According to G0W0@ωB97X-D3(BJ)//ωB97X-D3(BJ), gaseous SnOCl (name: chlorooxotin) (remark: not checked against measurements) has a binding energy of occupied level 13, counted from the highest, with levels of like energy grouped of 24.6 eV, a binding energy of occupied level 14, counted from the highest, with levels of like energy grouped of 27.5 eV and a binding energy of occupied level 15, counted from the highest, with levels of like energy grouped of 29.7 eV.

According to transition-state theory on r²SCAN+rVV10 with PBEsol's prefactor, a single gold adatom at a close-packed step of Ta(110) (remark: this method missed its lab check on barriers; the program warned about an electronic state; the slab's magnetism may be an artefact) has an interlayer mass-transport rate per path, hopping mechanism, downward, at 25 °C of 20000 s⁻¹, an interlayer mass-transport rate per path, hopping mechanism, downward, at 100 °C of 680000 s⁻¹, an interlayer mass-transport rate per path, hopping mechanism, downward, at 250 °C of 3.8e+07 s⁻¹ and an interlayer mass-transport rate per path, hopping mechanism, downward, at 400 °C of 3.6e+08 s⁻¹.

According to r²SCAN, interstitial H near the amorphous SiO<sub>2</sub>/β-Ga<sub>2</sub>O<sub>3</sub>(-201) interface (1.6 Å into the amorphous SiO2 from interface 2, bonded to 1 O at charge +1, bonded to 1 Ga at charge -1, Fermi level at the VBM of β-Ga2O3, against H2 molecules) (remark: one site in one model; its depth differs with its charge; not checked against measurements) has an E<sub>form</sub>(q = +1) of -3.30 eV.

According to HSE06 ΔSCF on r²SCAN geometries, an O atom (of a hydroxyl; neighbours Zn at 1.95 Å (which has 4 O), Zn at 2.02 Å (4 O), Zn at 2.30 Å (5 O); H at 0.974 Å; 0.97 Å from the defect) at interstitial H (charge -1; as a hydroxyl; nearest metals Zn at 2.6 Å, Zn at 2.6 Å, Zn at 2.6 Å, Ga at 2.7 Å and Zn at 2.7 Å) in a-In–Ga–Zn–O with cation ratio In:Ga:Zn = 1:3:6 (remark: a learned potential made the glass; metals trap two of the electrons, and in HSE06 such forms are almost never as stable as charge +1; includes a lasting rearrangement of the glass; without the cell's charged background, about 0.2 eV higher per unit of positive charge) has an O 1s BE shift vs. mean O BE of the defect-free film of 0.81 eV.

At the PBEsol level, vacancy-compensated La-doped Pca2₁ HfO<sub>2</sub>, La on 12.5% of cation sites and vacancies on 3.12% of O sites (+2% biaxial strain relative to the polar phase's (001) plane, lowest-energy orientation for this phase, one Hf<sub>28</sub>La<sub>4</sub>O<sub>62</sub> SQS cell) (remark: not checked against measurements; the polar phase is strongly distorted) shows a ΔE relative to the polar Pca2_1 film of -12.4 meV per formula unit.

According to r²SCAN+rVV10, a single silicon atom on the (100) face of gold (remark: not checked against measurements) has an adatom binding energy relative to the free atom (negative = bound) of -5.187 eV.

At the transition-state theory on r²SCAN+rVV10 level, the reaction Zn-O + H2 → Zn-H + H-O of one molecule with one Zn-O bond in glassy Zn<sub>2</sub>SiO<sub>4</sub> (one reaction site selected for a low transition state, bond length 3.4 Å, 3 O on the attacked Zn, 1 Si and 1 Zn on the leaving O, angles to that bond at O of 107° and 120°) (remark: not checked against measurements; a learned potential made the glass; other bonds change too; the search is unsure in glasses with a metal; reducing the cations instead may be far more favourable; the attacked bond doesn't fully break; counted from a lower form of the glass; no tunnelling or back reaction) shows a log10(r/s⁻¹) for the per-bond rate r at 400 °C and an equilibrium gas pressure of 1 bar of 6.1 and a log10(r/s⁻¹) for the per-bond rate r at 900 °C and an equilibrium gas pressure of 1 bar of 6.3.

According to r²SCAN with HSE06 band edges, O-site Se in hafnium zirconium oxide (HfZrO<sub>4</sub>) (P-1) (ordered alloy, Wyckoff position 2i with 1 Hf, 2 Zr and 1 O neighbors at an average distance of 2.20 Å) (remark: an unsure finite-size correction; the host's gap may be too narrow) has an E(6+/4+) - E<sub>VBM</sub> of 0.80 eV, an E<sub>CBM</sub> - E(6+/4+) of 4.58 eV, an E(4+/2+) - E<sub>VBM</sub> of 1.50 eV and an E<sub>CBM</sub> - E(4+/2+) of 3.88 eV.